Simulation summary

We ran DFT (PBEsol) on a Zr atom occupying a Hf lattice site (14-fold site) in Ga2NiHf6 [P-62m] (16.7% Zr) and found that its mean density of states in a window of roughly ±0.4 eV centred on EF is 0.957 states/eV per atom.
When an In atom occupying a Sn lattice site (next to 6 Ag and 6 Sn) in Sn3Ag5Pd4 [P3m1] (1 in 12) is calculated with r2SCAN meta-GGA, the mean density of states in a window of roughly ±0.4 eV centred on EF is 0.344 states/eV per atom.
When a Sn atom occupying a Se lattice site (site 4 of 4) in niobium(IV) selenide (NbSe2) [P-6m2] (1 in 24) is calculated with MS0, the mean density of states in a window of roughly ±0.4 eV centred on EF is 0.676 states/eV per atom.
When a neutral Zn vacancy defect (site 2 of 3) in SnZn5Ca6 [Immm] (24-atom cell) is calculated with r2SCAN+D3(BJ)-ATM, the mean density of states in a window of roughly ±0.4 eV centred on EF is 0.514 states/eV per atom.
We ran DFT (PBEsol) on a Co atom occupying a Ru lattice site in Ir3Ru [P63/mmc] (1 in 6) and found that its mean density of states in a window of roughly ±0.4 eV centred on EF is 1.094 states/eV per atom, its DOS spin polarization near EF is -1.61 %, its net spin magnetisation per cell is 2.093 Bohr magnetons and its largest atomic spin magnetic moment is 1.560 Bohr magnetons.
We ran r2SCAN+rVV10 on a neutral interstitial O atom in CrTaP [P31m] (27-atom cell) and found that its mean density of states in a window of roughly ±0.4 eV centred on EF is 0.461 states/eV per atom, its DOS spin polarization near EF is 4.23 %, its net spin magnetisation per cell is 1.403 Bohr magnetons and its largest atomic spin magnetic moment is 1.046 Bohr magnetons.
We ran HSE06 hybrid DFT on Ga8Ni6Mg [R-3] and found that its mean density of states in a window of roughly ±0.4 eV centred on EF is 0.237 states/eV per atom.
When a neutral interstitial H atom in MoW4Ta2 [R-3m] (28-atom cell) is calculated with r2SCAN meta-GGA, the mean density of states in a window of roughly ±0.4 eV centred on EF is 0.361 states/eV per atom.
We ran r2SCAN+rVV10 on Pt8Fe2Mn [C2/m] and found that its mean density of states in a window of roughly ±0.4 eV centred on EF is 0.697 states/eV per atom, its DOS spin polarization near EF is -18.69 % and its largest atomic spin magnetic moment is 4.142 Bohr magnetons.
We ran DFT (PBEsol) on Ag6SnBi [P4/mmm] and found that its mean density of states in a window of roughly ±0.4 eV centred on EF is 0.276 states/eV per atom.
We ran MS-PBEl on β1-trinickel silicide and found that its mean density of states in a window of roughly ±0.4 eV centred on EF is 0.583 states/eV per atom.
When Ti substituting for V in a sheet of PtV2S6 (1 in 6) is calculated with r2SCAN meta-GGA, the mean density of states in a window of roughly ±0.4 eV centred on EF is 0.223 states/eV per atom.
We ran DFT-LDA on a neutral Ni vacancy defect (site 2 of 3) in Ni3Co5Si4 [Pm] (24-atom cell) and found that its mean density of states in a window of roughly ±0.4 eV centred on EF is 0.868 states/eV per atom.
We ran DFT-LDA on a neutral P self-interstitial in Y4P3Se [I4/mmm] (32-atom cell) and found that its mean density of states in a window of roughly ±0.4 eV centred on EF is 0.255 states/eV per atom.
We ran DFT (PBEsol) on a Lu atom occupying a Ba lattice site in cubic FeBaO3 (1 in 8) and found that its mean density of states in a window of roughly ±0.4 eV centred on EF is 0.267 states/eV per atom, its net spin magnetisation per cell is 28.14 Bohr magnetons and its largest atomic spin magnetic moment is 2.811 Bohr magnetons.
When TaIrAl [P-62m] is calculated with v2-sregTM, the mean density of states in a window of roughly ±0.4 eV centred on EF is 0.423 states/eV per atom.